DFT results

Calculations on Cu3(AsO4)2 [P-1, no. 2] with r²SCAN+rVV10 yield a maximum on-site magnetic moment of 0.69 Bohr magnetons, a spontaneous magnetization of 0.00 T and a ferromagnetic stabilization energy relative to the lowest competing magnetic order of -20.1 meV per magnetic atom.

With r2SCAN, we obtain for MgBe6C2N2 [R-3m] a theoretical density of 2.76 g/cc, a decomposition energy (negative if stable) of 10 meV atom⁻¹ and a cohesive energy of 5.18 eV atom⁻¹.